Task: estimate the PET-OMAD-S (machine-learned potential) result for the point defect Gaᵢ⁰ in Ga₃P₂Bi [I4̄m2, tetragonal] (30-atom cell, from the pure elements).
Answer: ΔEf 1.6 eV

Q: What does MACE-MPA-0 (machine-learned potential) give for the point defect S_In⁰ (4-fold site) in In₂CS [P3m1, trigonal] (36-atom cell, from the pure elements)?
A: The ΔEf is -0.2 eV.